Relaxed structures from a DFT study of Si on P's site at the Al core of the 30° Shockley partial in AlP (F-43m)

They can include metastable forms and reference structures, such as a clean host or a free molecule. Learned potentials proposed many of the starting structures, and made any amorphous part.

The defect in the dipole's cell (Al288P287Si, charge +3), relaxed in r2SCAN:
576
Lattice="20.7067 -18.9869 0.9243 19.6401 18.9869 -0.847 0 0 15.4947" pbc="T T T"
P 12.064 9.071 -0.357
Al 14.314 9.859 -0.255
Al 27.741 9.873 -0.298
P 14.335 12.243 -0.255
P 16.6 5.924 -0.191
Al 18.839 6.708 -0.154
Al 25.54 6.72 -0.19
P 18.812 9.078 -0.186
P 25.518 9.08 -0.216
Al 21.049 9.863 -0.175
P 21.05 12.234 -0.16
Al 16.586 13.027 -0.18
Al 23.282 13.02 -0.181
P 21.162 2.756 -0.056
Al 16.668 3.558 -0.116
Al 23.378 3.552 -0.066
P 23.322 5.917 -0.142
P 16.642 15.407 -0.117
P 23.303 15.39 -0.121
Al 18.901 16.207 -0.082
Al 14.698 0.404 0.05
P 12.534 -0.442 0.13
P 19.068 -0.395 0.069
P 25.778 -0.414 0.12
Al 21.294 0.39 0.071
Al 27.961 0.423 0.108
P 23.706 -3.564 0.219
P 16.966 -3.548 0.199
Al 19.195 -2.763 0.175
Al 12.557 -2.815 0.272
Al 25.941 -2.786 0.265
P 28.27 -6.742 0.387
Al 10.359 -6.071 0.444
P 10.396 -3.749 0.448
P 30.508 -3.558 0.399
Al 30.51 -5.947 0.475
P 8.102 -6.762 0.568
Al 32.774 -2.821 0.648
Al 5.88 -2.795 0.67
Si 32.901 -0.379 0.69
P 5.926 -0.413 0.801
Al 3.77 0.426 0.897
P 39.777 -0.401 0.981
Al 37.565 0.411 1.013
P 4.086 2.78 1.14
Al 6.365 3.545 1.215
P 6.418 5.917 1.323
Al 33.368 3.672 1.357
P 33.363 6.015 1.429
Al 8.68 6.67 1.504
P 9.25 -0.591 1.607
Al 31.029 0.718 1.552
P 11.031 2.712 1.609
Al 28.874 6.784 1.638
P 28.871 9.131 1.633
Al 10.939 9.872 1.561
P 31.112 3.003 1.664
Al 13.271 3.543 1.73
P 13.216 5.914 1.655
P 26.67 5.944 1.747
Al 15.462 6.704 1.731
P 15.446 9.079 1.693
Al 17.69 9.865 1.746
Al 24.398 9.864 1.729
P 24.394 12.23 1.742
P 17.801 2.763 1.845
Al 26.7 3.585 1.818
P 19.967 5.919 1.793
Al 22.196 6.708 1.792
P 22.169 9.075 1.761
P 17.703 12.241 1.758
Al 19.946 13.028 1.783
P 19.994 15.403 1.847
Al 22.235 16.205 1.84
P 24.506 2.758 1.882
Al 20.032 3.551 1.868
P 15.731 -0.394 2.04
P 22.432 -0.407 2.024
Al 11.358 0.384 1.983
Al 17.953 0.399 2.005
Al 24.64 0.395 2.031
P 18.099 -16.205 2.081
Al 20.34 -15.407 2.056
P 20.396 -13.037 2.148
P 20.33 -3.555 2.12
Al 15.855 -2.761 2.139
Al 22.561 -2.776 2.137
P 29.093 -0.386 2.119
Al 22.64 -12.252 2.164
Al 15.96 -12.203 2.2
P 22.656 -9.878 2.2
P 15.947 -9.846 2.238
Al 18.183 -9.068 2.197
Al 24.901 -9.102 2.249
P 18.154 -6.703 2.188
P 24.892 -6.722 2.231
Al 20.389 -5.924 2.179
P 13.637 -3.563 2.23
P 27.105 -3.557 2.233
Al 13.678 -5.93 2.265
Al 27.135 -5.945 2.303
Al 9.223 -2.895 2.298
Al 29.352 -2.779 2.289
P 29.405 -9.925 2.39
Al 11.468 -9.087 2.375
P 11.455 -6.733 2.406
P 31.659 -6.719 2.438
Al 6.981 -5.978 2.515
Al 33.913 -5.939 2.589
P 6.996 -3.615 2.559
P 33.944 -3.544 2.621
Al 7.237 0.393 2.613
Al 36.214 -2.769 2.727
P 2.736 -0.407 2.842
Al 34.125 0.522 2.828
P 36.325 -0.379 2.883
Al 0.53 0.407 2.874
P 7.543 2.713 3.138
P 34.402 2.835 3.276
Al 32.25 6.775 3.397
Al 9.826 3.454 3.482
P 9.819 5.849 3.468
P 12.065 9.071 3.518
Al 29.963 3.713 3.607
P 30.004 6.041 3.57
Al 12.064 6.68 3.571
Al 14.312 9.866 3.615
Al 27.747 9.896 3.581
P 14.329 12.253 3.611
P 14.41 2.754 3.707
P 16.596 5.917 3.684
P 23.326 5.922 3.733
Al 18.836 6.705 3.721
Al 25.543 6.728 3.686
P 18.815 9.078 3.688
P 25.525 9.09 3.66
Al 21.052 9.866 3.699
P 21.063 12.24 3.713
Al 16.581 13.034 3.686
Al 23.298 13.032 3.692
P 16.624 15.418 3.738
P 21.167 2.758 3.818
P 27.816 2.799 3.772
Al 16.657 3.546 3.762
Al 23.382 3.557 3.81
P 23.352 15.409 3.751
Al 18.883 16.206 3.784
P 19.098 -0.4 3.941
Al 14.544 0.396 3.943
Al 21.31 0.394 3.947
P 21.434 -16.209 3.987
Al 17.009 -15.382 4.028
Al 23.685 -15.414 4.008
Al 19.207 -2.767 4.05
P 12.283 -0.406 4.049
P 25.763 -0.413 4.001
Al 27.932 0.45 3.998
P 17.047 -13.017 4.123
P 23.751 -13.043 4.104
Al 19.288 -12.233 4.091
P 19.293 -9.865 4.131
Al 21.533 -9.085 4.134
P 21.513 -6.713 4.123
Al 17.036 -5.922 4.128
P 16.983 -3.556 4.072
P 23.702 -3.564 4.094
Al 25.937 -2.787 4.141
Al 26.002 -12.265 4.174
P 26.03 -9.886 4.198
Al 14.833 -9.072 4.188
P 14.808 -6.713 4.186
Al 23.753 -5.939 4.155
Al 12.493 -2.769 4.151
P 12.604 -9.868 4.277
Al 28.281 -9.112 4.303
P 28.288 -6.717 4.261
Al 10.305 -5.907 4.327
Al 30.532 -5.912 4.347
P 10.257 -3.504 4.336
P 30.55 -3.496 4.274
P 8.095 -6.731 4.445
Al 5.955 -2.793 4.539
Al 32.83 -2.778 4.565
P 6.217 -0.417 4.629
Al 3.952 0.394 4.744
P 33.058 -0.372 4.802
P 39.705 -0.4 4.839
Al 37.495 0.417 4.851
P 4.118 2.762 5.005
Al 6.384 3.536 5.072
Al 33.362 3.678 5.248
P 6.427 5.912 5.184
P 33.359 6.016 5.321
Al 31.1 0.645 5.423
Al 8.684 6.674 5.37
Al 10.94 9.878 5.432
P 10.988 2.683 5.509
P 31.126 2.936 5.513
P 13.205 5.897 5.533
Al 28.873 6.784 5.52
P 28.871 9.131 5.507
Al 13.248 3.519 5.614
P 26.669 5.948 5.625
Al 15.454 6.698 5.603
P 15.441 9.077 5.562
P 22.169 9.073 5.636
Al 17.687 9.866 5.616
Al 24.397 9.86 5.604
P 17.7 12.244 5.624
P 24.39 12.224 5.621
P 17.807 2.762 5.715
Al 20.036 3.551 5.742
Al 26.693 3.591 5.705
P 19.969 5.918 5.666
Al 22.198 6.706 5.667
Al 19.945 13.031 5.65
P 19.993 15.408 5.706
Al 22.236 16.211 5.696
P 24.502 2.758 5.761
P 18.077 -16.207 5.948
Al 20.324 -15.406 5.927
P 15.747 -0.401 5.853
P 22.428 -0.407 5.909
Al 17.962 0.398 5.851
Al 24.636 0.395 5.918
P 20.387 -13.036 6.02
Al 22.632 -12.246 6.038
P 20.33 -3.556 6.001
Al 15.855 -2.767 5.996
Al 22.561 -2.776 6.015
P 29.125 -0.392 5.964
Al 15.959 -12.208 6.078
P 22.654 -9.874 6.073
P 15.945 -9.849 6.119
Al 18.182 -9.07 6.074
Al 24.901 -9.099 6.125
P 18.153 -6.704 6.068
P 24.894 -6.72 6.105
Al 13.681 -5.937 6.122
Al 20.388 -5.925 6.056
P 13.638 -3.572 6.062
P 27.108 -3.557 6.105
Al 11.241 0.375 6.067
Al 11.469 -9.095 6.215
P 11.457 -6.742 6.209
Al 27.139 -5.945 6.178
Al 29.353 -2.785 6.167
P 29.407 -9.92 6.26
P 31.662 -6.71 6.31
Al 6.977 -5.989 6.406
Al 9.196 -2.89 6.4
Al 33.919 -5.946 6.466
P 6.975 -3.63 6.473
P 33.962 -3.551 6.515
Al 36.24 -2.784 6.613
P 2.745 -0.396 6.64
Al 0.525 0.408 6.695
Al 7.119 0.416 6.699
P 36.404 -0.402 6.792
Al 34.234 0.466 6.791
P 7.506 2.75 7.032
P 9.207 -0.583 7.077
P 34.406 2.807 7.148
P 9.812 5.865 7.343
Al 32.244 6.795 7.279
Al 9.803 3.475 7.369
P 30.013 6.013 7.437
Al 12.061 6.686 7.443
P 12.065 9.076 7.39
Al 29.982 3.677 7.479
P 25.518 9.079 7.537
Al 14.315 9.864 7.487
Al 27.743 9.869 7.463
P 14.336 12.251 7.487
P 14.434 2.757 7.577
P 27.826 2.791 7.644
Al 16.669 3.557 7.631
P 16.601 5.924 7.554
P 23.323 5.917 7.61
Al 18.839 6.709 7.592
Al 25.541 6.72 7.568
P 18.812 9.079 7.558
Al 21.048 9.864 7.571
P 21.05 12.235 7.584
Al 16.59 13.029 7.563
Al 23.282 13.021 7.565
P 16.646 15.411 7.621
P 23.302 15.391 7.623
P 21.164 2.756 7.696
Al 23.381 3.553 7.692
Al 18.905 16.208 7.66
P 21.432 -16.21 7.848
P 19.07 -0.396 7.821
Al 14.698 0.404 7.798
Al 21.295 0.39 7.829
Al 17.008 -15.39 7.906
Al 23.688 -15.416 7.866
P 16.966 -3.549 7.947
Al 19.194 -2.763 7.924
P 12.535 -0.443 7.878
P 25.789 -0.413 7.869
Al 27.965 0.444 7.872
P 17.047 -13.025 7.999
P 23.752 -13.045 7.967
Al 26.007 -12.275 8.041
Al 19.287 -12.236 7.967
P 19.295 -9.868 8.005
Al 21.535 -9.085 8.009
P 21.518 -6.714 7.997
Al 17.026 -5.917 8.003
Al 23.757 -5.938 8.029
P 23.71 -3.563 7.968
Al 12.556 -2.815 8.02
Al 25.946 -2.787 8.018
P 26.032 -9.893 8.069
Al 14.823 -9.065 8.064
P 14.793 -6.703 8.063
P 28.289 -6.72 8.135
P 12.584 -9.839 8.154
Al 28.282 -9.115 8.177
Al 10.358 -6.072 8.193
Al 30.534 -5.915 8.224
P 10.396 -3.75 8.196
P 30.552 -3.5 8.151
P 8.103 -6.765 8.322
Al 5.879 -2.794 8.416
Al 32.833 -2.793 8.455
P 5.926 -0.412 8.543
Al 3.769 0.428 8.634
P 33.056 -0.391 8.683
P 39.774 -0.4 8.715
Al 37.561 0.413 8.746
P 4.087 2.781 8.883
Al 6.365 3.547 8.96
Al 33.371 3.665 9.125
P 6.418 5.919 9.069
P 33.362 6.006 9.186
Al 8.681 6.673 9.25
Al 10.939 9.876 9.307
P 9.249 -0.591 9.353
Al 31.124 0.635 9.369
P 11.031 2.712 9.356
P 31.137 2.925 9.4
P 13.216 5.913 9.401
Al 28.891 6.75 9.404
P 15.447 9.076 9.434
P 28.878 9.105 9.386
Al 13.271 3.542 9.477
P 19.965 5.92 9.541
P 26.677 5.938 9.5
Al 15.462 6.702 9.475
Al 22.195 6.709 9.541
P 22.167 9.076 9.509
Al 17.69 9.863 9.491
Al 24.396 9.865 9.478
P 17.705 12.239 9.501
P 24.392 12.231 9.49
Al 19.947 13.028 9.528
P 17.801 2.763 9.592
P 24.517 2.755 9.636
Al 20.031 3.552 9.617
Al 26.712 3.58 9.589
P 19.996 15.402 9.59
Al 22.237 16.205 9.585
Al 11.357 0.384 9.73
P 18.088 -16.207 9.824
Al 20.334 -15.408 9.799
P 15.73 -0.395 9.789
P 22.451 -0.405 9.776
P 29.133 -0.4 9.839
Al 17.951 0.399 9.755
Al 24.668 0.392 9.797
P 20.392 -13.038 9.894
Al 22.638 -12.252 9.91
P 22.656 -9.878 9.947
Al 18.182 -9.071 9.945
P 18.154 -6.705 9.936
Al 20.389 -5.924 9.926
P 20.333 -3.554 9.868
Al 15.854 -2.762 9.887
Al 22.564 -2.774 9.886
Al 15.959 -12.21 9.952
P 15.946 -9.852 9.986
Al 24.902 -9.1 9.997
P 24.896 -6.721 9.978
Al 13.677 -5.933 10.013
P 13.636 -3.566 9.978
P 27.113 -3.558 9.982
Al 9.221 -2.894 10.045
P 29.406 -9.921 10.137
Al 11.468 -9.093 10.125
Al 27.14 -5.944 10.053
Al 29.362 -2.788 10.052
P 11.454 -6.738 10.154
P 31.663 -6.711 10.187
Al 6.979 -5.976 10.264
Al 33.922 -5.953 10.342
P 6.994 -3.613 10.306
P 33.971 -3.561 10.394
Al 7.234 0.394 10.358
Al 36.244 -2.784 10.487
P 2.745 -0.406 10.58
Al 0.542 0.409 10.608
P 36.414 -0.4 10.656
Al 34.237 0.471 10.669
P 7.541 2.713 10.883
P 34.409 2.814 11.034
Al 9.825 3.453 11.228
P 9.817 5.847 11.214
Al 32.249 6.766 11.154
P 30.026 5.966 11.324
Al 12.063 6.677 11.316
P 12.064 9.066 11.263
Al 27.748 9.892 11.324
Al 30.021 3.614 11.407
P 16.594 5.917 11.43
Al 25.544 6.725 11.436
P 18.812 9.079 11.435
P 25.524 9.088 11.406
Al 14.315 9.85 11.359
Al 21.049 9.868 11.447
P 14.338 12.23 11.356
Al 16.587 13.021 11.436
Al 23.296 13.034 11.439
P 14.409 2.754 11.454
P 27.843 2.778 11.529
Al 16.656 3.546 11.508
P 23.326 5.922 11.479
Al 18.834 6.706 11.468
P 21.06 12.242 11.46
P 16.64 15.4 11.495
P 23.35 15.41 11.499
Al 18.894 16.2 11.535
P 21.169 2.759 11.565
Al 23.385 3.556 11.559
P 21.435 -16.207 11.726
P 19.101 -0.399 11.687
Al 14.542 0.395 11.69
Al 21.315 0.393 11.693
Al 17.011 -15.387 11.782
Al 23.686 -15.413 11.751
P 23.752 -13.043 11.849
Al 19.289 -12.234 11.84
P 16.983 -3.557 11.819
P 23.708 -3.561 11.839
Al 19.207 -2.767 11.797
P 12.281 -0.407 11.796
P 25.829 -0.406 11.753
Al 28.032 0.436 11.783
P 17.049 -13.022 11.873
Al 26.003 -12.265 11.92
P 19.294 -9.865 11.878
P 26.031 -9.886 11.944
Al 14.831 -9.077 11.936
Al 21.534 -9.084 11.88
P 14.808 -6.716 11.933
P 21.515 -6.712 11.87
Al 17.036 -5.923 11.875
Al 23.756 -5.936 11.901
Al 12.492 -2.77 11.898
Al 25.944 -2.782 11.891
P 12.602 -9.876 12.025
P 28.292 -6.716 12.009
P 30.564 -3.489 12.035
Al 28.282 -9.111 12.051
Al 10.303 -5.907 12.073
Al 30.537 -5.904 12.101
P 10.255 -3.505 12.083
P 8.094 -6.734 12.189
Al 5.953 -2.791 12.287
Al 32.858 -2.773 12.336
P 6.217 -0.416 12.376
P 33.09 -0.383 12.542
Al 3.951 0.394 12.491
P 39.762 -0.41 12.586
Al 37.571 0.414 12.609
P 4.116 2.762 12.751
Al 6.382 3.534 12.818
P 6.425 5.909 12.931
Al 33.359 3.669 13.02
P 33.365 6.012 13.07
Al 8.683 6.669 13.117
Al 28.88 6.772 13.249
P 28.873 9.122 13.243
Al 10.937 9.87 13.178
P 10.986 2.682 13.256
P 31.168 2.843 13.332
P 13.204 5.896 13.28
P 15.441 9.072 13.313
Al 24.395 9.861 13.349
Al 13.247 3.518 13.361
P 19.967 5.919 13.413
P 26.673 5.939 13.367
Al 15.453 6.694 13.352
Al 22.196 6.707 13.412
P 22.167 9.074 13.382
Al 17.686 9.862 13.366
P 17.701 12.239 13.377
P 24.388 12.225 13.367
Al 19.945 13.029 13.402
Al 22.237 16.21 13.447
P 17.805 2.763 13.462
P 24.51 2.756 13.505
Al 20.034 3.551 13.486
Al 26.707 3.579 13.455
P 19.996 15.405 13.461
P 15.746 -0.401 13.598
P 22.439 -0.406 13.649
Al 17.961 0.398 13.595
P 18.097 -16.205 13.695
Al 20.337 -15.404 13.673
P 20.332 -3.554 13.747
Al 15.855 -2.767 13.742
Al 24.653 0.392 13.652
P 20.394 -13.034 13.767
Al 15.962 -12.207 13.828
Al 22.636 -12.245 13.784
P 22.655 -9.874 13.82
Al 18.183 -9.069 13.821
P 18.154 -6.703 13.815
Al 20.389 -5.924 13.802
P 13.637 -3.573 13.808
Al 22.563 -2.775 13.76
P 29.207 -0.386 13.753
Al 11.239 0.374 13.815
Al 31.371 0.543 13.841
P 15.947 -9.849 13.866
Al 24.9 -9.1 13.871
P 24.893 -6.721 13.851
Al 13.68 -5.938 13.868
Al 27.136 -5.946 13.923
P 27.105 -3.56 13.85
Al 29.346 -2.776 13.926
P 29.405 -9.927 14.007
Al 11.468 -9.095 13.959
P 11.457 -6.742 13.955
P 31.659 -6.724 14.058
Al 6.975 -5.988 14.149
Al 9.195 -2.89 14.147
Al 33.923 -5.975 14.207
P 6.974 -3.629 14.219
P 33.975 -3.604 14.256
Al 36.239 -2.8 14.364
P 2.756 -0.398 14.395
Al 7.116 0.415 14.449
P 36.497 -0.425 14.53
Al 0.54 0.406 14.456
Al 34.365 0.48 14.455
P 9.206 -0.583 14.826
P 7.504 2.749 14.78
P 34.458 2.823 14.89
Al 32.241 6.803 15.02
Al 9.802 3.473 15.117
P 9.81 5.862 15.09
Al 29.994 3.707 15.207
P 30.005 6.041 15.18
Al 12.06 6.683 15.191
P 14.434 2.758 15.324
P 27.839 2.785 15.391
P 21.437 -16.211 15.598
Al 23.691 -15.419 15.616
Al 17.037 -15.37 15.653
P 17.063 -13.009 15.747
P 23.751 -13.048 15.715
Al 19.299 -12.227 15.715
P 21.518 -6.712 15.744
Al 17.027 -5.915 15.749
Al 26.004 -12.281 15.789
P 19.299 -9.861 15.752
P 26.024 -9.901 15.817
Al 14.824 -9.062 15.81
Al 21.538 -9.082 15.756
P 14.794 -6.699 15.809
Al 23.756 -5.937 15.775
P 12.585 -9.831 15.899
Al 28.273 -9.129 15.924
